Simulation summary

rev-vdW-DF2 gives H$_2$O on Al/Co-terminated CoAl(110) in the presence of preadsorbed AlCl (6.6 × 10¹⁴ cm⁻²) (0.91 nm² cell) (remark: an adsorbed state may be short-lived) an adsorbate net charge from Bader charge analysis of -0.01 e, a ΔΦ$_{ads}$ of -0.13 eV and a highest harmonic vibrational frequency of the adsorbate of 3594 cm-1.
rev-vdW-DF2 gives SiH$_3$Cl on Si-terminated Mo$_3$Si(110) with a preadsorbed N(CH$_3$)$_2$ density of 3.7 × 10¹⁴ cm⁻² (1.35 nm² cell) (remark: an adsorbed state may be short-lived; the search may have missed a lower arrangement of the layer) an adsorbate net charge from Bader charge analysis of -0.50 e, a ΔΦ$_{ads}$ of 0.49 eV and a highest harmonic vibrational frequency of the adsorbate of 2085 cm-1.